First-principles data

[r2SCAN meta-GGA] TiNbMo6 (space group Amm2): states at the Fermi level = 0.55 per eV per atom
[r2SCAN meta-GGA] Ce₃AgS₆ (space group Cmc2₁): formation energy = -1.86 eV per atom
[r2SCAN meta-GGA] MgTi4(PO4)6 (space group R-3): electrons per atom (filled shells, Ti 3d) = 1.9, band centre from the valence band top (filled shells, Ti 3d) = -4.03 eV, electrons per atom (filled shells, P 3p) = 1.0, band centre from the valence band top (filled shells, P 3p) = -5.32 eV, electrons per atom (filled shells, O 2p) = 5.0, band centre from the valence band top (filled shells, O 2p) = -3.05 eV
[r2SCAN+rVV10] Y8Sb3PTe4 (space group R-3m): calculated band gap = 0.00 eV